Calculated properties

* In2Sn2BiSb (space group Pm): SOGGA11 (remark: doubtful: it includes the strain energy of another functional's geometry) ΔH_mix relative to InSnSb (P3m1) and InSnBi (P3m1) 1.940 meV per atom